Ni3CoGdB [Cmmm], ion: Ni, by: vacancy, directions: 1; a learned potential (on structures that it relaxed and DFT didn't); Ni vacancy migration barrier from a machine-learned potential: 1.41 eV